Computed values

At the DFT-PBEsol level, Zn at the Al position in tetragonal AlHfC2 (P4/mmm) (1 in 8) shows a substitution energy E_sub of 2.09 eV. At the r2SCAN+SOC level, Ge at the P position (next to 2 Al and 2 Ga) in monoclinic ordered Ga0.25Al0.75P0.5Sb0.5 (Cm) (1 in 12) (remark: doubtful) shows a substitution energy E_sub of 1.48 eV. According to optB88-vdW, Ti at the Sc position (site 1 of 3) in rhombohedral AlIn3Sc3N7 (R3m) (1 in 9) (remark: doubtful: it includes the strain energy of another functional's geometry) has a substitution energy E_sub of 0.93 eV. At the r2SCAN+D3(BJ) level, Ta at the Zr position in orthorhombic ZrCs2O3 (Cmcm) (1 in 6) shows a substitution energy E_sub of 2.64 eV. According to PET-OMAD-S (machine-learned potential), N substituting for S in Cu2GeSSe2 (Cm) (1 in 6) has a substitution energy E_sub of 1.07 eV. At the MACE-MPA-0 (machine-learned potential) level, Pt at the Au position (next to 2 Al, 7 Au and 1 Sr) in triclinic Al2Au10Sr (P-1) (1 in 20) shows a substitution energy E_sub of -0.24 eV. According to SOGGA11, Cd substituting for Ti in NiAs-type TiSe (P63/mmc) (1 in 18) has a substitution energy E_sub of 3.01 eV. At the r2SCAN+D3(BJ) level, Sr at the Na position in double perovskite WLaMgNaO6 (C2/m) (1 in 4) shows a substitution energy E_sub of -1.34 eV. At the hybrid DFT (HSE06) level, Hf at the Sr position in orthorhombic Cu4Sr2GeAs3 (C222) (1 in 6) (remark: doubtful: it includes the strain energy of another functional's geometry) shows a substitution energy E_sub of 1.61 eV. According to PET-OMat-S (machine-learned potential), Al at the Zn position (site 3 of 3) in tetragonal Ga3Zn4Ca2Si (P-4m2) (1 in 12) has a substitution energy E_sub of 0.04 eV. According to mBEEF, Sb substituting for V in VWMoMn (F-43m) (1 in 8) (remark: doubtful: it includes the strain energy of another functional's geometry) has a substitution energy E_sub of 0.39 eV. At the PET-OMat-S (machine-learned potential) level, Ag at the Pt position in triclinic Zn3PtCa3 (P-1) (1 in 4) shows a substitution energy E_sub of 1.50 eV. According to r2SCAN+rVV10, Rh at the Ni position in tetragonal NiRb3O2 (P42/mnm) (1 in 4) has a substitution energy E_sub of 0.57 eV. According to r2SCAN+D3(BJ)-ATM, O at the N position in triclinic AlIn5NP5 (P1) (1 in 4) (remark: doubtful: it includes the strain energy of another functional's geometry) has a substitution energy E_sub of -2.53 eV. At the mBEEF level, S at the O position in monoclinic Sn2OF5 (C2/m) (1 in 4) (remark: doubtful: it includes the strain energy of another functional's geometry) shows a substitution energy E_sub of 3.21 eV. According to DFT-PBEsol, Re at the Fe position (6-fold site) in tetragonal Fe3O4 (I41/amd) (1 in 12) (remark: doubtful) has a substitution energy E_sub of 2.59 eV. At the hybrid DFT (HSE06) level, I at the Te position (site 4 of 6) in monoclinic Ge3Bi2Te6 (Cm) (1 in 18) (remark: doubtful: it includes the strain energy of another functional's geometry) shows a substitution energy E_sub of 0.50 eV. According to DFT (r2SCAN), N at the C position in cubic In2Y6C (Fm-3m) (1 in 4) has a substitution energy E_sub of -1.90 eV. According to r2SCAN+rVV10, Ta substituting for W in Ba2La2ZnW2O12 (R-3) (1 in 4) has a substitution energy E_sub of 0.01 eV. At the DFT (r2SCAN) level, Zn at the Al position in tetragonal Al2CuZr (P4/mmm) (1 in 16) shows a substitution energy E_sub of 0.54 eV. At the r2SCAN+rVV10 level, Co at the Ir position in tetragonal Ir4Ba3Ge4 (I-42m) (1 in 12) (remark: doubtful: it includes the strain energy of another functional's geometry) shows a substitution energy E_sub of 1.02 eV. At the MACE-MPA-0 (machine-learned potential) level, N at the B position (site 1 of 3) in tetragonal YB4 (P4/mbm) (1 in 32) shows a substitution energy E_sub of 2.10 eV. At the DFT (r2SCAN) level, Zn at the In position in chalcopyrite InAgTe2 (1 in 8) (remark: doubtful) shows a substitution energy E_sub of 0.48 eV. According to PET-OMat-S (machine-learned potential), Br at the Se position in tetragonal Ag2BeGeSe4 (I-4) (1 in 16) has a substitution energy E_sub of 0.16 eV.